DFT results

We ran DFT-PBE on a neutral fluorine interstitial (F_i) in AlInO3 (R3c) (supercell of 40 atoms) and found that its total spin moment per cell is 1 μ_B and its largest atomic spin magnetic moment is 0.150 μ_B.
When a neutral vacant indium site (Va_In) (next to 4 As) in Ga4In2As5Sb (P3m1) (supercell of 36 atoms) is calculated with r²SCANh (remark: doubtful), the total spin moment per cell is 1 μ_B.
We ran r²SCAN+rVV10 on a lead substitutional on indium (Pb_In) (site 2 of 2) in AlGa3In2N6 (P3m1) (sublattice concentration 1/8) (remark: doubtful) and found that its total spin moment per cell is 0.125 μ_B and its largest atomic spin magnetic moment is 0.037 μ_B.
When an arsenic substitutional on oxygen (As_O) (next to 1 Ti) in TiSnBa2O6 (Amm2) (sublattice concentration 1/18) is calculated with DFT-PBEsol, the total spin moment per cell is 1 μ_B and the largest atomic spin magnetic moment is 0.315 μ_B.
When a neutral vacant magnesium site (Va_Mg) in olivine-type magnesium thioaluminate (supercell of 28 atoms) is calculated with optB88-vdW (remark: doubtful: the moment doesn't fit the electron count, so bands are partly filled on this k-mesh), the total spin moment per cell is 1.217 μ_B and the largest atomic spin magnetic moment is 0.303 μ_B.
We ran PBE+D3(BJ) on a silicon substitutional on antimony (Si_Sb) in Al4PAs2Sb (R3m) (sublattice concentration 1/4) (remark: doubtful: the moment doesn't fit the electron count, so bands are partly filled on this k-mesh) and found that its total spin moment per cell is 0.555 μ_B and its largest atomic spin magnetic moment is 0.051 μ_B.
When Ti substituting for Ta (site 1 of 2) in LiAgTa2O6 (R3) (1 in 8) is calculated with DFT-PBEsol (remark: doubtful), the total spin moment per cell is 1 μ_B and the largest atomic spin magnetic moment is 0.240 μ_B.
When a zinc substitutional on scandium (Zn_Sc) (site 1 of 2) in SnCaSc2O6 (R3) (sublattice concentration 1/8) is calculated with mBJ, the total spin moment per cell is 1 μ_B and the largest atomic spin magnetic moment is 0.195 μ_B.
When a neutral vacant cobalt site (Va_Co) in alpha-sodium cobalt oxide (supercell of 28 atoms) is calculated with DFT-r2SCAN, the total spin moment per cell is 3 μ_B and the largest atomic spin magnetic moment is 0.341 μ_B.
We ran WC on an iron substitutional on germanium (Fe_Ge) (site 2 of 2) in SnGe2N4 (Cc) (doped with 12.5% iron) and found that its total spin moment per cell is 4 μ_B and its largest atomic spin magnetic moment is 3.438 μ_B.
We ran SCAN on a neutral vacant scandium site (Va_Sc) in ordered Sc0.5Ga0.5N (R-3m) (supercell of 28 atoms) (remark: doubtful: the moment doesn't fit the electron count, so bands are partly filled on this k-mesh) and found that its total spin moment per cell is 2.479 μ_B and its largest atomic spin magnetic moment is 0.228 μ_B.
When an antimony substitutional on sulfur (Sb_S) (next to 3 Sn) in Sn3HfS8 (R-3m) (sublattice concentration 1/32) is calculated with DFT-PBE, the total spin moment per cell is 1 μ_B and the largest atomic spin magnetic moment is 0.176 μ_B.
We ran HSEsol on a chlorine substitutional on oxygen (Cl_O) (next to 1 Fe and 3 In) in FeMnIn2O6 (P-6m2) (doped with 16.7% chlorine) (remark: not the ground state) and found that its total spin moment per cell is 9.297 μ_B and its largest atomic spin magnetic moment is 3.825 μ_B.
We ran r²SCAN+D3(BJ) on a tantalum substitutional on chromium (Ta_Cr) in CrO3 (chromium trioxide) (Ama2) (doped with 12.5% tantalum) and found that its total spin moment per cell is 1.001 μ_B and its largest atomic spin magnetic moment is 0.614 μ_B.
When a mercury substitutional on sodium (Hg_Na) in NaFeO2 (sodium ferrite) (C2/m) (sublattice concentration 1/8) is calculated with DFT-PBEsol (remark: doubtful), the total spin moment per cell is 0.334 μ_B and the largest atomic spin magnetic moment is 3.732 μ_B.
When a neutral sulfur interstitial (S_i) in ordered Na0.5Li1.5S (Fd-3m) (supercell of 24 atoms) is calculated with revTPSS, the total spin moment per cell is 2 μ_B and the largest atomic spin magnetic moment is 0.363 μ_B.
We ran MS2 on an arsenic substitutional on selenium (As_Se) in antifluorite lithium selenide (Fm-3m) (sublattice concentration 1/16) and found that its total spin moment per cell is 1 μ_B and its largest atomic spin magnetic moment is 0.227 μ_B.
We ran DFT-r2SCAN on a zirconium substitutional on scandium (Zr_Sc) in CuScSTe (Pmm2) (sublattice concentration 1/8) (remark: doubtful: the moment doesn't fit the electron count, so bands are partly filled on this k-mesh) and found that its total spin moment per cell is 0.778 μ_B and its largest atomic spin magnetic moment is 0.241 μ_B.
We ran rVV10 on a neutral vacant nitrogen site (Va_N) (site 6 of 8) in ordered Ge1.5Si1.5N4 (Pm) (supercell of 28 atoms) (remark: doubtful) and found that its total spin moment per cell is 0.167 μ_B and its largest atomic spin magnetic moment is 0.039 μ_B.
We ran DFT-PBEsol on a neutral fluorine interstitial (F_i) in ZnScInO4 (R3m) (supercell of 28 atoms) (remark: doubtful: the moment doesn't fit the electron count, so bands are partly filled on this k-mesh) and found that its total spin moment per cell is 0.556 μ_B and its largest atomic spin magnetic moment is 0.034 μ_B.
We ran SCAN on a nitrogen substitutional on oxygen (N_O) (site 2 of 3) in HfSi3O8 (C2/m) (doped with 12.5% nitrogen) and found that its total spin moment per cell is 1 μ_B and its largest atomic spin magnetic moment is 0.305 μ_B.
When a neutral vacant gallium site (Va_Ga) (site 1 of 2) in AlGa2InO6 (R3) (supercell of 40 atoms) is calculated with DFT-PBEsol, the total spin moment per cell is 2.998 μ_B and the largest atomic spin magnetic moment is 0.344 μ_B.
When a neutral vacant silicon site (Va_Si) in ordered Ge0.5Si0.5O2 (Cmmm) (supercell of 24 atoms) is calculated with DFT-PBEsol (remark: doubtful: the moment doesn't fit the electron count, so bands are partly filled on this k-mesh), the total spin moment per cell is 3.657 μ_B and the largest atomic spin magnetic moment is 0.502 μ_B.
We ran DFT-PBEsol on a neutral vacant indium site (Va_In) in InSc2N3 (Immm) (supercell of 30 atoms) (remark: doubtful: the moment doesn't fit the electron count, so bands are partly filled on this k-mesh) and found that its total spin moment per cell is 0.776 μ_B and its largest atomic spin magnetic moment is 0.061 μ_B.
When a neutral vacant titanium site (Va_Ti) (site 1 of 2) in BaSrTi2O6 (BST50) (R3m) (supercell of 30 atoms) is calculated with DFT-r2SCAN, the total spin moment per cell is 4 μ_B and the largest atomic spin magnetic moment is 0.803 μ_B.
When a fluorine substitutional on oxygen (F_O) (site 2 of 3) in Hf2SrBaO6 (Imm2) (doped with 16.7% fluorine) is calculated with optB88-vdW (remark: doubtful), the total spin moment per cell is 0.000 μ_B and the largest atomic spin magnetic moment is 0.000 μ_B.
We ran DFT-PBEsol on a sulfur substitutional on fluorine (S_F) (next to 1 Ba, 2 F and 2 Sr) in SrBaF2I2 (P21/m) (sublattice concentration 1/8) and found that its total spin moment per cell is 1 μ_B and its largest atomic spin magnetic moment is 0.383 μ_B.
When a germanium substitutional on aluminum (Ge_Al) in MgGaAlO4 (R3m) (sublattice concentration 1/4) is calculated with DFT-PBE (remark: doubtful), the total spin moment per cell is 0.124 μ_B and the largest atomic spin magnetic moment is 0.038 μ_B.
When N substituting for O in CuInO2 (P63/mmc) (6.25% N) is calculated with DFT-HSE06 (remark: doubtful), the total spin moment per cell is 1 μ_B.
When Mg8O7N (Fmmm) (small pair separation) is calculated with DFT-PBE, the total spin moment per cell is 2 μ_B and the largest atomic spin magnetic moment is 0.862 μ_B.
When a carbon substitutional on nitrogen (C_N) (site 5 of 8) in GeSi2N4 (Pm) (sublattice concentration 1/16) is calculated with PBE+D3(BJ), the total spin moment per cell is 1 μ_B and the largest atomic spin magnetic moment is 0.233 μ_B.
When an arsenic substitutional on sulfur (As_S) in ordered Li2S0.5Se0.5 (R-3m) (doped with 14.3% arsenic) is calculated with vdW-DF-cx, the total spin moment per cell is 0.999 μ_B and the largest atomic spin magnetic moment is 0.295 μ_B.